| compound | space group | theory | result |
|---|---|---|---|
| Ba₃GeCl₂ | C2/m | r2SCANh | calculated minimum direct band gap 0.77 eV; calculated density 4.14 g cm⁻³; E_hull (compound itself excluded from the hull) 21 meV/atom |
| Fe₆CoSi | P4/mmm | r2SCAN+rVV10 | average volume per atom 11.3 Å³/atom |
| Bi4Te5S | Cm | r2SCAN+rVV10 | calculated density 7.44 g cm⁻³; E_hull (compound itself excluded from the hull) 28 meV/atom; cohesive energy 2.85 eV per atom |
| Rh₇Ge | Fm-3m | DFT (r2SCAN) | shear elastic modulus 131 GPa; elastic modulus 338 GPa |